DFT results

With r²SCAN+rVV10, we obtain for AuPt2Ni2Sc in Imm2 an electronic density of states near the Fermi level (within about 0.4 eV) of 0.752 states/eV per atom.
With DFT (PBEsol), we obtain for N-site P in Ta2CN in P-3m1 (1 in 8) an electronic density of states near the Fermi level (within about 0.4 eV) of 0.422 states/eV per atom.
Calculations on Ga-site Cd in Ga2Ni4La3 in C2/m (1 in 6) with r²SCAN+SOC yield a substitution energy E_sub of 1.10 eV.
Calculations on a (110) slab of SnPb3Se4 (about 12 Å thick ({100} on the underlying cubic axes), with Ge for the outermost Sn) with HISS yield an ionization energy of 4.79 eV.